Simulation summary

## α-cristobalite SiO2(101) with 4.9 F per nm², ligand transfer F* + CH3COOH → CH3COO* + HF, which hands CH3COO to a top Si atom (originally bonded to 3 O and 1 F), 1.63 nm² cell
ωB97M-V//r²SCAN+rVV10 with a CCSD(T) cluster correction results
remark: not checked against measurements
adsorption energy E_ads prior to reaction, with negative values for exothermic adsorption: -0.52 eV
reaction energy from the separated reactants to the separated products: 0.44 eV
energy change from the separated reactants to the products as adsorbed, desorption not included: -0.04 eV
desorption energy of the product molecule: 0.47 eV

## Ge(110) with a monolayer of H (one on each outermost Ge atom), etch step (*Ge)(*GeH)2Ge• + CCl4(g) → (*Ge)(*GeH)2GeCl + CCl3(g) (the dangling bond taking Cl from CCl4), 1.36 nm² cell
RPBE//r²SCAN+rVV10 results
remark: not checked against measurements
adsorption energy ΔE_ads of the unreacted species (more negative = more strongly bound): 0.18 eV
reaction energy from separated reactants to separated products: -0.70 eV
energy of reaction from infinitely separated reactants to surface-bound products prior to desorption: -0.55 eV
desorption energy E_des of the volatile product: -0.14 eV

## Si(100)-(2×1), with one Cl on each dimer atom, etch step (*Ge)2(*GeCl)SiCl + Cl(g) → (*Ge)(*GeCl)SiCl2 + *Ge• (Cl• breaking the Si-Ge back bond, from the Si side; Ge in place of three of the site's Si neighbours), 1.18 nm² cell
HSE06-D3(BJ)//r²SCAN+rVV10 results
remark: not checked against measurements; without the halogen atom's spin-orbit coupling
adsorption energy E_ads prior to reaction, with negative values for exothermic adsorption: -0.22 eV

## β-Si3N4(0001) with 6.0 F and 6.0 NH per nm², ligand transfer F* + SOCl2 → Cl* + SOFCl, which hands Cl to a top Si atom (originally bonded to 3 N and 1 F), 1.50 nm² cell
HSE06-D3(BJ)//r²SCAN+rVV10 results
remark: not checked against measurements
adsorption energy E_ads prior to reaction, with negative values for exothermic adsorption: -0.51 eV
reaction energy from the separated reactants to the separated products: 0.46 eV
energy change from the separated reactants to the products as adsorbed, desorption not included: 0.17 eV
desorption energy of the product molecule: 0.29 eV

## Si0.5Ge0.5(100), with OH on each dimer's Si and H on its Ge, on alternate sides of the row, etch step (*GeH)(*Si)2Si(OH) + HCl(g) → (*GeH)(*Si)2SiCl + H2O(g) (HCl replacing OH), at the Si that starts bonded to O at 1.66, Si at 2.35, Si at 2.36 and Ge at 2.47 Å, whose 1.66 Å bond breaks, 1.22 nm² cell
RPBE//r²SCAN+rVV10 results
remark: not checked against measurements; one random arrangement of the alloy
adsorption energy ΔE_ads of the unreacted species (more negative = more strongly bound): -0.13 eV
reaction energy from separated reactants to separated products: -0.23 eV
energy of reaction from infinitely separated reactants to surface-bound products prior to desorption: -0.12 eV
desorption energy E_des of the volatile product: -0.10 eV